First-principles data

* PtAuAg2 [R3m]: EAM (force field) bulk elastic modulus 132 GPa
* Ge2NiCl6 [P-3]: rVV10 bulk elastic modulus 20 GPa
* Li2BeSi [F-43m]: DFT (PBEsol) bulk elastic modulus 66 GPa
* NaLiBe2Sb2 [P-3m1]: DFT (PBEsol) bulk elastic modulus 38 GPa
* LiCu2SbS4 [I-42m]: DFT (PBEsol) bulk elastic modulus 59 GPa
* PtAl6 [C2/m]: EAM (force field) bulk elastic modulus 99 GPa
* Sc3Pt2Zn [P4/mmm]: MACE-MPA-0 (machine-learned potential) bulk elastic modulus 106 GPa
* Rb3AuI2 [Immm]: DFT (PBEsol) bulk elastic modulus 11 GPa